Simulation summary

SCAN predicts that Hf2CN (No. 5) (biaxially strained by +2.25% in the (001) plane) has a DOS within ~0.4 eV of E_F of 0.222 states/eV per atom, an E_strained − E_unstrained of 20.67 meV per atom and an average in-plane normal stress (+ tensile, − compressive) of 12.21 GPa.

AM05 predicts that W3O8 (No. 65) ((001) biaxial strain, ε_∥ = +1.5%, ε_⊥ = 0) has an E_strained − E_unstrained of 11.71 meV per atom and an average in-plane normal stress (+ tensile, − compressive) of 10.29 GPa.